Computed values

WSnO5 (#26) was studied in revTPSS (remark: doubtful: it includes the strain energy of another functional's geometry), where its enthalpy of formation equals -1.6 eV atom⁻¹.
Within PBEsol, MoLiS2 (#166) is found to have an enthalpy of formation of -0.9 eV atom⁻¹.
ZrHfPb2O6 (#123) was studied in LDA (remark: doubtful: it includes the strain energy of another functional's geometry), where its enthalpy of formation equals -2.8 eV atom⁻¹.
Within WC, NbTaLi2O6 (#25) (remark: doubtful: it includes the strain energy of another functional's geometry) is found to have an enthalpy of formation of -2.8 eV atom⁻¹.
RuSn2Ba3O9 (#164) was studied in SevenNet-l3i5 (machine-learned potential), where its enthalpy of formation equals -2.0 eV atom⁻¹.
Within PET-MAD-S 1.6 (machine-learned potential), CdPbRb2I6 (#123) is found to have an enthalpy of formation of -1.2 eV atom⁻¹.
Within PBE, FeInLi2O4 (#22) is found to have an enthalpy of formation of -1.6 eV atom⁻¹.
Mg2CdCl6 (C2/m) was studied in PET-OMAD-S+D3(BJ) (machine-learned potential), where its enthalpy of formation equals -1.7 eV atom⁻¹.
Nb2CaPbO6 (#123) was studied in PBE (remark: doubtful: it includes the strain energy of another functional's geometry), where its enthalpy of formation equals -2.4 eV atom⁻¹.
Within rev-vdW-DF2, BiCuNF (#160) is found to have an enthalpy of formation of -0.2 eV atom⁻¹.
Within r2SCAN+D3(BJ), SnZr2HfTe8 (#8) is found to have an enthalpy of formation of -0.8 eV atom⁻¹.
Within PET-MAD-S 1.6 (machine-learned potential), GaAuSc (#186) is found to have an enthalpy of formation of -0.8 eV atom⁻¹.
VTaHfSi6 (#3) was studied in PBEsol, where its enthalpy of formation equals -0.6 eV atom⁻¹.
Within LDA, Sn2Au3Pd3 (#25) (remark: doubtful: it includes the strain energy of another functional's geometry) is found to have an enthalpy of formation of -0.3 eV atom⁻¹.
CuAu-type copper indium selenide was studied in PBEsol, where its enthalpy of formation equals -0.4 eV atom⁻¹. Measurements on CuInSe2 (I-42d) find a formation enthalpy of -200 kJ/mol, or -0.52 eV/atom.
Within r2SCAN+D3(BJ), Al3InB4N8 (#25) (remark: doubtful: it includes the strain energy of another functional's geometry) is found to have an enthalpy of formation of -0.5 eV atom⁻¹.